First-principles data

Formula	Symmetry	System	Functional	Remark	Result
SiOCH, modeled as methylated amorphous SiO2 with 2.8 Si-CH3 and 1.4 OH per nm²	-	reaction O-H* + Ru(chd)(CO)3 → O-Ru(CO)3(chd·H)* (Ru(chd)(CO)3 = tricarbonyl(1,3-cyclohexadiene)ruthenium), 1.45 nm² cell	optB88-vdW//r2SCAN+rVV10	r2SCAN+rVV10 missed its lab check on barriers; one patch of a glass that a learned potential made; the slab may have a lower form	activation barrier (from the adsorbed state) 1.22 eV; transition-state energy (relative to the separated reactants) 0.37 eV
InGaZnO4	P2/m	iron dopant on a gallium site, Ga and Zn ordered in rows, charge +1, spin 2, about Cs symmetry, nucleus: O with 1 Fe at 1.81 Å and 3 In at 2.33 to 2.34 Å, 1.81 Å from the atom with the most spin	HSE06	-	net p spin on the atom (in its PAW sphere) -0.016 electrons
clean (0001) surface of ruthenium	-	reaction Hf(MeCp)2Me(OMe) → C14H19HfO* + H* (by C-H scission; Hf(MeCp)2Me(OMe) = methoxo(methyl)bis(methylcyclopentadienyl)hafnium) at a full inhibitor layer of 3-hexyne (bound by hexyne → C6H9* + ½ H2; 3.2 per nm²), less one molecule per cell,, 1.57 nm² cell	optB88-vdW//r2SCAN+rVV10	not checked against measurements	transition-state energy (relative to the separated reactants) 0.29 eV; activation barrier (from the adsorbed state) 1.10 eV; shift of the transition-state energy by the inhibitor (inhibited less uninhibited surface, each at its best site) 1.87 eV; reaction energy (from the separated reactants to the adsorbed products) -0.25 eV